DFT results

[PBEsol] SnSi2O6 (#5), fixed Si2GeO6 cell: calculated smallest direct gap = 3.441 eV
[HSE06@PBE] cesium tantalum sulfide (CsTaS3) (#186): calculated smallest direct gap = 1.300 eV
[HSE03] Mg4As2O9 (#147), pressurized to 2 GPa: calculated smallest direct gap = 2.807 eV
[PBE0@PBE] gallium aluminum antimonide (GaAlSb2) (#8), +0.8% axial strain in the [001] direction: calculated smallest direct gap = 1.552 eV
[revPBE+D3(BJ)] AlCl3 (C2/m): calculated smallest direct gap = 5.197 eV
[GW (G0W0@PBE)] potassium lithium selenide (KLiSe) (#129), +1.6% axial strain along [100] at fixed cross-section: calculated smallest direct gap = 4.192 eV
[LDA] LiAg3H4F8 (R-3m): calculated smallest direct gap = 1.608 eV
[PBE] orthorhombic zinc germanium nitride, (001)-plane biaxial strain: +1%: calculated smallest direct gap = 1.628 eV [experiment: ZnGeN2 (Pna21): band gap = 3.4 eV (vapor-liquid-solid grown, photoluminescence)]